DFT results

formula & symmetry & system & theory & remark & surface energy γ [J/m2] \\
\hline
Cr-Cu-Al compound CrCuAl & No. 129 & (001) surface, 8.4 Å film & DFT-HSE06 & doubtful: it includes the strain energy of another functional's geometry & 1.71 \\
Ag4TeSe5 & I4/m & (110) surface, 12.3 Å film & optB88-vdW & doubtful: it includes the strain energy of another functional's geometry & 0.58 \\
TiNb3C2P2 & P3m1 & (11-20) surface, 4.9 Å film & r2SCAN+SOC & doubtful: it includes the strain energy of another functional's geometry & 2.50 \\
Ni-Al compound Ni2Al5 & No. 15 & (001) surface, 6.6 Å film & HSE03 & doubtful: it includes the strain energy of another functional's geometry & 1.56 \\
tin monosulfide (SnS) & No. 129 & (001) surface, 11.8 Å film & DFT-r2SCAN & - & 0.06 \\
Ti-Pd-Ni-Al compound TiPdNiAl & No. 216 & (110) surface, 10.6 Å film & EAM (force field) & - & 1.31 \\
Pd-In-Al compound Pd4In3Al & No. 123 & (110) surface, 4.4 Å film & HSE12 & doubtful: it includes the strain energy of another functional's geometry & 1.06 \\
Ni2AuSn & I4/mmm & (101) surface, 13.2 Å film & DFT-PBEsol & - & 1.19 \\
Pt-Au-Ga compound Pt2AuGa2 & No. 127 & (100) surface, 3.7 Å film & DFT-HSE06 & doubtful: it includes the strain energy of another functional's geometry & 1.48 \\
palladium gold antimonide PdAuSb2 & No. 164 & (10-10) surface, 3.7 Å film & MACE-MPA-0 (machine-learned potential) & - & 0.36 \\
tantalum molybdenum nitride Ta2MoN3 & No. 187 & (11-20) surface, 7.3 Å film & DFT-r2SCAN & - & 2.71 \\
Y-Ni-In-Sn compound Y3NiIn3Sn2 & No. 189 & (10-10) surface, 19.5 Å film & vdW-DF2 & doubtful: it includes the strain energy of another functional's geometry & 0.52 \\
MgCu4P2 & P42/mnm & (001) surface, 5.6 Å film & HSEsol & doubtful: it includes the strain energy of another functional's geometry & 1.10 \\
Hf-Co-Au compound Hf3Co2Au3 & No. 189 & (10-10) surface, 12.0 Å film & vdW-DF-C09 & doubtful: it includes the strain energy of another functional's geometry & 2.87 \\
Sr-Ir-In compound SrIr2In2 & No. 139 & (100) surface, 6.7 Å film & r2SCAN+SOC & doubtful: it includes the strain energy of another functional's geometry & 1.10 \\
Fe-Co-Al compound Fe2Co2Al7 & No. 12 & (010) surface, 11.1 Å film & EAM (force field) & - & 1.36 \\
yttrium nitride Y4N3 & No. 139 & (100) surface, 7.3 Å film & PET-OMAD-S (machine-learned potential) & - & 0.93 \\
V-W-Cr compound VW2Cr3 & No. 123 & (110) surface, 6.3 Å film & vdW-DF-cx & doubtful: it includes the strain energy of another functional's geometry & 3.84 \\
rubidium lanthanum osmium oxide Rb2LaOsO6 & No. 225 & (110) surface, 12.1 Å film & MACE-MPA-0 (machine-learned potential) & - & 0.70 \\
vanadium gold sulfide V2AuS4 & No. 44 & (100) surface, 6.3 Å film & DFT-PBEsol & - & 1.15 \\
barium yttrium platinum phosphide BaYPt2P2 & No. 164 & (11-20) surface, 8.2 Å film & MACE-MPA-0 (machine-learned potential) & - & 1.01 \\
Mn-Ir-Co-Al compound MnIrCoAl & No. 216 & (110) surface, 10.3 Å film & SevenNet-0 (machine-learned potential) & - & 1.96 \\
zirconium sulfide Zr3S & No. 63 & (010) surface, 5.0 Å film & PET-MAD-S 1.6 (machine-learned potential) & - & 1.74 \\
lead sesquioxide (Pb2O3) & No. 62 & (001) surface, 8.8 Å film & DFT-r2SCAN & - & 0.70 \\